GaSb-I, lead on the gallium site (PbGa); r2SCAN+rVV10; Bader charge of the Pb atom in charge state +1 0.23 e; Bader charge of the Pb atom in charge state 0 0.28 e